DFT results

According to PBE, the zinc-blende ZnO(110) surface (d$_{slab}$ = 6.5 Å) has an ionization energy of 6.0 eV. In the lab, ZnO (P63mc) shows an ionisation energy of 7.3 eV (n-type, photoelectric emission).
At the PBEsol level, the monoclinic Ge$_2$Sb$_2$Te$_5$(010) surface in Cm (d$_{slab}$ = 6.0 Å) shows an ionization energy of 4.4 eV.
At the LDA level, the wurtzite AgBr(11-20) surface (d$_{slab}$ = 4.4 Å) shows an ionization energy of 6.1 eV. As measured, AgBr (Fm-3m) has an ionisation energy of 6 eV (p-type).
At the revPBE level, a sheet of 1T-HfSe$_2$ (number of layers: 2) shows an ionization energy of 5.5 eV.
According to PBE+D3(BJ), a sheet of monoclinic ordered W$_{0.5}$Mo$_{0.5}$S$_2$ in C2/m (number of layers: 4) has an ionization energy of 5.2 eV.
According to SCAN, the (010) surface of InGa2As3 in Imm2 (12.5 Å film) has an ionization energy of 5.1 eV.
At the PBE level, the tetragonal GaLiO$_2$(110) surface in P4/mmm (d$_{slab}$ = 6.4 Å) shows an ionization energy of 5.6 eV.
According to PBE+D3(BJ), the hexagonal Na$_3$I$_2$Br(11-20) surface in P-6m2 (d$_{slab}$ = 4.3 Å) has an ionization energy of 6.3 eV.
According to LDA, a sheet of trigonal ordered GaTe$_{0.5}$Se$_{0.5}$ in P3m1 (thickness 1 layer) (remark: doubtful) has an ionization energy of 5.7 eV.
According to r2SCAN, the (010) surface of AgTlSe in Pnma (6.9 Å film) has an ionization energy of 4.9 eV.
According to PBEsol, a (110) film of AgCl (thickness of about 10 Å, with substitution of the outermost Ag by Cu) has an ionization energy of 5.9 eV.
According to optB86b-vdW, the (001) surface of PbF2 in P41212 (10.0 Å film) has an ionization energy of 6.5 eV.
According to rev-vdW-DF2, a sheet of tetragonal Bi$_2$OS$_2$ in P4/nmm (thickness 1 layer) has an ionization energy of 5.3 eV.
According to PBE, the trigonal In$_3$PAs$_2$(11-20) surface in P3m1 (d$_{slab}$ = 8.6 Å) has an ionization energy of 5.0 eV.
According to PBEsol, a neutral sulfur vacancy in a sheet of GeS (32-atom supercell) (remark: doubtful) has an ionization energy of 4.8 eV.
At the PW91 level, a sheet of 3R-MoSe$_2$ (thickness 1 layer) shows an ionization energy of 5.4 eV.
At the LDA level, a sheet of ZrHf$_2$S$_6$ shows an ionization energy of 6.6 eV.
According to HSE06, the rhombohedral ordered Ga$_{0.5}$Al$_{1.5}$O$_3$(11-20) surface in R-3 (d$_{slab}$ = 9.8 Å) has an ionization energy of 9.0 eV.
According to PBEsol, the (010) surface of InGaAlSb3 in Imm2 (4.4 Å film) has an ionization energy of 4.9 eV.
According to vdW-DF2, a sheet of tetradymite-type Bi2Te2Se in R-3m (3 layers) has an ionization energy of 5.5 eV.
According to PBE, a (100) film of ordered Mg$_{0.5}$Zn$_{0.5}$F$_2$ (~13 Å thick ({110} of the parent tetragonal lattice)) has an ionization energy of 9.0 eV.
At the LDA level, the wurtzite GaAs(10-10) surface in P6$_3$mc (d$_{slab}$ = 14.0 Å) shows an ionization energy of 5.0 eV. Measurements on GaAs (F-43m) find an ionisation energy of 5.47 eV (vacuum-cleaved surface).
At the HSE06 level, a sheet of tetradymite-type Sb2SeTe2 in R-3m (1 layer) shows an ionization energy of 5.1 eV.
At the PBE+D3(BJ) level, a sheet of rhombohedral Ga$_2$ZnS$_4$ in R-3m (number of layers: 2) shows an ionization energy of 5.3 eV.